{"compound": "reaction RuCp2* → Ru(Cp)* + (Cp)* on Al-terminated RuAl(100) precovered with 14.9 Al per nm²", "system": "in-plane cell area 1.61 nm²", "method": "RPBE//rev-vdW-DF2", "remark": "the layer is metastable; DFT didn't follow the whole path; it binds differently on the clean surface; the clean surface's value is doubtful", "ΔE_TS relative to the clean surface (gas-phase reference for both) [eV]": -1.71}
{"compound": "Mg3CdTe4", "space_group": "P-43m", "system": "Ge on Te's site, an ordered alloy", "method": "G0W0@r2SCAN + r2SCAN+rVV10 relaxation energies", "remark": "spin-orbit coupling matters here, and is left out; the host's gap may be too narrow; not converged with the cell's size; not checked against measurements", "(−1/−2) thermodynamic transition level above the valence band edge [eV]": 2.67}